Calculated properties

GGA-PBE predicts that a neutral In vacancy defect (next to 5 Au and 8 In) in In2Au (P4/nmm) (24-site supercell) has an average outward displacement of the defect's nearest neighbors of -0.125 angstrom and a largest displacement magnitude among host-lattice atoms of 0.350 angstrom.

GGA-PBEsol gives a neutral Cu vacancy defect in Al3CuNi2 (Cmmm) (24-site supercell) an average outward displacement of the defect's nearest neighbors of -0.030 angstrom and a largest displacement magnitude among host-lattice atoms of 0.111 angstrom.

GGA-PBEsol predicts that a neutral Sn vacancy defect (site 2 of 3) in GeSiCSn (P3m1) (36-site supercell) has an average outward displacement of the defect's nearest neighbors of -0.126 angstrom and a largest displacement magnitude among host-lattice atoms of 2.276 angstrom.

GGA-PBEsol predicts that a neutral Zr vacancy defect in ZrMg2O4 (Imma) (28-site supercell) has an average outward displacement of the defect's nearest neighbors of 0.204 angstrom and a largest displacement magnitude among host-lattice atoms of 0.254 angstrom.

GGA-PBE gives a neutral Ti vacancy defect in Ga2ZnTi (P4/mmm) (32-site supercell) an average outward displacement of the defect's nearest neighbors of -0.064 angstrom and a largest displacement magnitude among host-lattice atoms of 0.074 angstrom.

r²SCAN predicts that a neutral Al vacancy defect in purple gold (AuAl2) (24-site supercell) has an average outward displacement of the defect's nearest neighbors of 0.048 angstrom and a largest displacement magnitude among host-lattice atoms of 0.048 angstrom.

r²SCAN predicts that a neutral Sn-on-Ge antisite defect (next to 2 Ge and 2 Sn) in ordered Sn0.25Ge0.75 (Fmm2) (32-site supercell) has an average outward displacement of the defect's nearest neighbors of 0.131 angstrom and a largest displacement magnitude among host-lattice atoms of 0.155 angstrom.

GGA-PBEsol gives a neutral Zn vacancy in Sc2ZnSiO6 (P21/c) (40-atom cell) an average outward displacement of the defect's nearest neighbors of 0.054 angstrom and a largest displacement magnitude among host-lattice atoms of 0.236 angstrom.

GGA-PBEsol predicts that a neutral Co vacancy (site 1 of 2) in FeCo2Ni (I-4m2) (32-atom cell) has an average outward displacement of the defect's nearest neighbors of -0.020 angstrom and a largest displacement magnitude among host-lattice atoms of 0.048 angstrom.

r²SCAN gives a neutral C vacancy defect (site 2 of 3) in Zr3HfC3N (R3m) (32-site supercell) an average outward displacement of the defect's nearest neighbors of 0.074 angstrom and a largest displacement magnitude among host-lattice atoms of 0.077 angstrom.

GGA-PBEsol gives a neutral Zn vacancy defect in Al3ZnC3 (R3m) (28-site supercell) an average outward displacement of the defect's nearest neighbors of 0.116 angstrom and a largest displacement magnitude among host-lattice atoms of 0.475 angstrom.

GGA-PBE predicts that a neutral As vacancy (site 4 of 5) in In4AlAs5 (Cm) (30-atom cell) has an average outward displacement of the defect's nearest neighbors of -0.045 angstrom and a largest displacement magnitude among host-lattice atoms of 0.866 angstrom.

r²SCAN predicts that a neutral C vacancy defect in Ge3Si2C (P3m1) (24-site supercell) has an average outward displacement of the defect's nearest neighbors of -0.228 angstrom and a largest displacement magnitude among host-lattice atoms of 1.547 angstrom.

r²SCAN predicts that a neutral Hf-on-Ta antisite defect in NbTa2HfC4 (C2/m) (32-site supercell) has an average outward displacement of the defect's nearest neighbors of 0.033 angstrom and a largest displacement magnitude among host-lattice atoms of 0.036 angstrom.

r²SCAN predicts that a neutral Pd-on-Sc antisite defect in half-Heusler PdScSb (24-site supercell) has an average outward displacement of the defect's nearest neighbors of 0.086 angstrom and a largest displacement magnitude among host-lattice atoms of 0.086 angstrom.

GGA-PBEsol predicts that a neutral Si-on-C antisite defect (next to 1 Hf and 3 Si) in HfSiC2 (P63mc) (32-site supercell) has an average outward displacement of the defect's nearest neighbors of 0.293 angstrom and a largest displacement magnitude among host-lattice atoms of 0.740 angstrom.